DFT results

At the r2SCAN on HSE06 geometries level, interstitial Mn in diamond-cubic Ge (Fd-3m) (at the measured lattice, charge +2, spin 5/2, about Td symmetry, nucleus: Ge with 4 Ge at 2.45 to 2.52 Å and 1 Mn at 2.58 Å, 2.58 Å from the atom with the most spin, mean of 4 alike) (remark: the isotropic part lacks core polarization) shows an isotropic hyperfine coupling A_iso of the ⁷³Ge nucleus of 0.20 MHz and a b(⁷³Ge) (hyperfine tensor with A∥ = a + 2b) of 0.58 MHz.

According to r2SCAN + T-matrix and Boltzmann transport, Na_Ga in beta-Ga2O3 (octahedral Ga site, neutral charge state, defect concentration 1 × 10²⁰ cm⁻³, directionally averaged) (remark: this method missed its lab check; rough, as an atom is too loosely held to be harmonic) has a kL (T = 200 K) of 14.0 W m-1 K-1, a kL (T = 400 K) of 8.62 W m-1 K-1 and a kL (T = 600 K) of 6.33 W m-1 K-1.